DFT results

| formula | symmetry | case | functional | result |
|---|---|---|---|---|
| TiCo3Ga2 | P-3m1 | - | r2SCAN | magnetization M 0.00 Bohr magnetons per atom |
| ordered Cd0.25Zn0.75O | P-43m | - | r2SCAN | volume 12.8 Å³ per atom |
| LiScO2 (lithium scandate) | R-3m | - | r2SCAN | density 3.44 g/cm3; energy relative to competing phases 43 meV/atom; atomization energy per atom 6.02 eV per atom |
| Ag2CdSnSe2S2 | C2 | - | HSE06 | lattice contribution to the thermal conductivity at room temperature, maximum over all directions (Boltzmann transport, HSE06) 1.19 W/(m·K) |
| KBa2Nb3O9 | P-3m1 | wavelength: 1000, thickness: 10 | r2SCAN | a* (redness/greenness) 46; CIELAB b* -15; CIE 1976 a,b chroma 48; solar absorptance of a flat surface 46 %; light transmittance τv of a layer of thickness 10 nm under daylight illumination 98 %; width of the spectral range with hyperbolic behavior 0.00 eV |
| double perovskite Ba2LuSbO6 | - | - | r2SCAN | shear modulus 94 GPa; modulus of elasticity 234 GPa |
| Fe4Ti2O9 | Cc | - | r2SCAN+U, with HSE06's ε∞ | top of the phonon spectrum at Γ with the LO–TO correction applied 762 cm^-1; maximum principal refractive index n_max 2.54 |
| Sr9Bi3N2 | P4/mmm | - | r2SCAN+rVV10 | E_f -0.94 eV per atom |
| Na2Li2B2O5 | Cmcm | - | r2SCAN | κL along the highest-κ direction at room temperature (r2SCAN, BTE) 3.82 W/(m·K) |
| Nb2O3 (niobium(III) oxide) | C2/c | (100) surface plane | r2SCAN | surface energy σ 1.36 J m⁻² |
| Pb4ZrTi3O12 (PZT 25/75) | I4mm | - | r2SCANh | calculated bandgap 3.18 eV |
| HfSnO4 | P2/c | temperature: 300 | Boltzmann equation in r2SCAN | average lattice thermal conductivity at room temperature from the Boltzmann transport equation with r2SCAN 15.88 W/(m·K); smallest principal value of the lattice thermal conductivity tensor at room temperature calculated with the r²SCAN functional 12.52 W/(m·K); κL,max/κL,min (r2SCAN, 300 K) 1.49; mean relative phonon linewidth at room temperature (r2SCAN) 1.1 %; relative coherence contribution to the lattice thermal conductivity at room temperature (BTE, r2SCAN) 1.95 % |
| Ta2S | C2/m | - | r2SCAN | E_f -0.65 eV per atom |
| Mg2CdZnO4 | I-42m | - | B3LYP | magnetization M 0.00 Bohr magnetons per atom |
| CaPdCu | Pnma | - | r2SCAN | volume 19.0 Å³ per atom |
| ordered Ga0.25Al0.75Sb | P-43m | - | r2SCAN, on the structure from HSEsol | ion-clamped dielectric constant from the r2SCAN meta-GGA 11.07 |